crystal, space group, case, method, E_vac − E_VBM (DD-RSH-CAM) [eV], DD-RSH-CAM electron affinity [eV]
Mg3SeS2, Cc, (0 1 0) surface, "DD-RSH-CAM, as a correction to r2SCAN", 7.75, 2.67